Computed values

Task: estimate the TM result for Ag4CaAs2 (R-3m).
Answer: density of states within about 0.2 eV of the Fermi energy 0.123 states/eV per atom

Task: estimate the r2SCAN meta-GGA result for BeCd5S4Se2 (Cm).
Answer: lowest optical-branch frequency at the BZ center (negative for an imaginary mode) 37.62 cm-1, mean high-frequency relative permittivity 5.645 and n∞ (orientational average) 2.376

Task: estimate the DFT (PBEsol) result for Ba2AgP (R-3m).
Answer: lowest optical-branch frequency at the BZ center (negative for an imaginary mode) 57.05 cm-1

Q: What does HSE06 hybrid DFT give for BeAu2 (I4/mmm)?
A: The computed VBM–CBM gap is 0.0 eV.